Si<sub>3</sub>Ge<sub>2</sub>Sn in Cm, (0 1 0) surface plane, 8.0-Å-thick slab passivated with hydrogen / rSCAN / electron affinity 3.43 eV